Calculated properties

optB86b-vdW predicts that YGeTe (P4/nmm, #129) has a calculated band gap of 0.00 eV.
r²SCAN predicts that Au₂MoO₄ (P4₂/mcm, #132) has a calculated band gap of 0.21 eV.
r²SCAN predicts that Tl₄WO₅ (P4/n, #85) has a calculated band gap of 2.04 eV.
GW (G0W0@r2SCAN) gives Mg5Ga6SnSe9S6 (P31m) (start: r²SCAN) a calculated band gap of 0.86 eV.
r²SCAN gives Sc₂MoSi₂ (Immm, #71) a calculated band gap of 0.00 eV.
r2SCAN+rVV10 predicts that ZnI2 (I41/acd) has a calculated band gap of 3.27 eV. Experimentally, it has a band gap of 4.75 eV.
HSE gives YbGeF₆ (R3̄, #148) a calculated band gap of 1.55 eV.
r2SCANh gives K₂Li₃MnO₄ (I4₁/acd, #142) a calculated band gap of 2.63 eV.
GW (G0W0@r2SCAN) predicts that ZnIr₂S₄ (Fd3̄m, #227) (start: r²SCAN) has a calculated band gap of 1.83 eV.
HSE gives Si₉O₄N₆ (P2₁, #4) a calculated band gap of 1.52 eV.
HSE gives AgMgCl₃ (R3̄, #148) a calculated band gap of 4.61 eV.
HSE predicts that Zn₃BeSe₄ (P4̄3m, #215) has a calculated band gap of 3.05 eV.
HSE predicts that Ag₁₄Sb₁₂O₃₇ (P1, #1) has a calculated band gap of 1.01 eV.
HSE gives MnTi₇O₁₆ (P2/m, #10) a calculated band gap of 2.67 eV.
r2SCAN+rVV10 gives Sm₃Hf(HO₂)(SeO₄)₄(OH)₄·3H₂O (P1, #1) (remark: 4f levels left out) a calculated band gap of 3.40 eV.
r2SCAN+rVV10 gives LaPaC₂ (R3̄m, #166) a calculated band gap of 0.00 eV.